DFT results

When CaMg₅P₄ (P3̄m1) (+2.4% biaxial strain in the (0001) plane) is calculated with r2SCAN meta-GGA, the energy relative to the unstrained cell is 10.90 meV/atom and the mean in-plane stress, positive in tension is 3.409 GPa.
When zinc hexafluorostannate (R3̄) (+3% biaxial strain in the (0001) plane, other dimensions held) is calculated with DFT (PBEsol), the energy relative to the unstrained cell is 2.454 meV/atom and the mean in-plane stress, positive in tension is 0.895 GPa.
When AlGaN₂ (R3m) (+2% biaxial strain in the (0001) plane) is calculated with SCAN, the energy relative to the unstrained cell is 12.82 meV/atom and the mean in-plane stress, positive in tension is 9.100 GPa.
We ran PET-OMat-S (machine-learned potential) on FeGeRuTi (F4̄3m) (+3% uniaxial strain along [001], other dimensions held) and found that its energy relative to the unstrained cell is 13.01 meV/atom and its uniaxial stress, positive in tension is 10.23 GPa.